Crystal	Space group	Functional	Electron mean free path λ (300 K) [nm]
LiMgPt2	P-6m2, no. 187	phonons alone in PBEsol, at 300 K	15.8
scandium nickel borocarbide	I4/mmm, no. 139	phonons alone in PBEsol, at 300 K	2.7